Calculated properties

- 76HfO2-24SrO glass (mol%): r2SCAN with HSE06's shift (remark: a learned potential made the glass) computed E_g (Tauc) 5.56 eV, real part of the refractive index at 633 nm 1.987
- 94.7HfO2-5.3Ta2O5 glass (mol%): r2SCAN with HSE06's shift (remark: a learned potential made the glass) computed E_g (Tauc) 5.07 eV, real part of the refractive index at 633 nm 2.108
- Sb19Ag5Te46Se30 glass: r2SCAN with HSE06's shift (remark: a learned potential made the glass; this method failed a lab check: Tauc gap, between like materials) computed E_g (Tauc) 0.670 eV
- amorphous Ge34Te37Se29: r2SCAN with HSE06's shift (remark: a learned potential made the glass; this method failed a lab check: Tauc gap, between like materials) computed E_g (Tauc) 0.684 eV
- 20.5Al2O3-28.9ZrO2-26.5TiO2-24.1SiO2 glass (mol%): r2SCAN with HSE06's shift (remark: a learned potential made the glass) computed E_g (Tauc) 4.64 eV, real part of the refractive index at 633 nm 1.905
- Ge26Si26Se48 glass: r2SCAN with HSE06's shift (remark: a learned potential made the glass; this method failed a lab check: Tauc gap, between like materials) computed E_g (Tauc) 1.42 eV
- amorphous Bi50Ti30Pb20 oxide: r2SCAN with HSE06's shift (remark: a learned potential made the glass) computed E_g (Tauc) 3.42 eV, real part of the refractive index at 633 nm 2.379
- 12GeO2-88TeO2 glass (mol%): r2SCAN with HSE06's shift (remark: a learned potential made the glass) computed E_g (Tauc) 3.69 eV, real part of the refractive index at 633 nm 2.145
- As50Ge14Sb5Se31 glass: r2SCAN with HSE06's shift (remark: a learned potential made the glass; this method failed a lab check: Tauc gap, between like materials) computed E_g (Tauc) 1.02 eV
- amorphous Si65Mg30B5 oxynitride with 44% N: r2SCAN with HSE06's shift (remark: a learned potential made the glass) computed E_g (Tauc) 5.00 eV, real part of the refractive index at 633 nm 1.771
- Si0.93Zr0.07O1.479N0.347 glass: r2SCAN with HSE06's shift (remark: a learned potential made the glass) computed E_g (Tauc) 5.27 eV, real part of the refractive index at 633 nm 1.606
- 76.8SnO2-8.1Ga2O3-15.1WO3 glass (mol%): r2SCAN with HSE06's shift (remark: a learned potential made the glass) computed E_g (Tauc) 3.09 eV, real part of the refractive index at 633 nm 2.017